First-principles data

crystal, system, functional, remark, internal electric field along the film normal (positive along the polarization) [MV/cm]
a shorted capacitor of polar (Pca21) Hf0.5Zr0.5O2 (001) between W(110) electrodes, "8 cation planes thick, ordered alloy, bcc W strained to fit the film, abrupt single-domain model, polarization counted from cubic fluorite, with 1/6 O added for each outermost cation at its top interface, polarized away from the top interface", TASK on r2SCAN+rVV10 geometries, not checked against measurements, 2.7